a-HfO2 with a surface OH coverage of 6.7 per nm², reaction HfCl4 → HfCl3* + Cl* at a full inhibitor layer of dichlorodimethylsilane (bound by SiMe2Cl2 + H* → SiC2H6Cl* + HCl; 3.3 per nm²), 1.19 nm² cell / r²SCAN+rVV10 (remark: an unconfirmed saddle; one patch of a glass that a learned potential made) / Bader atomic charge of the O atom taking part in the reaction, at the transition state: -1.37 e / Bader atomic charge of the Cl atom taking part in the reaction, at the transition state: -0.67 e